DFT results

TiN(111) with a complete NH monolayer at the would-be N positions, Hf atom (bonded to 4 Cl, and to 2 N of the surface) of intact adsorbed HfCl4, surface concentration Γ = 1.08 nm⁻² by r2SCAN on r2SCAN+rVV10 geometries (remark: an idealized termination) => Bader charge of Hf (ground state) 2.42 e, Bader charge of Hf (with the core hole, counting its charge) 2.29 e, adsorbate's gain of Bader electrons with the core hole (which overstates the charge transfer) 0.81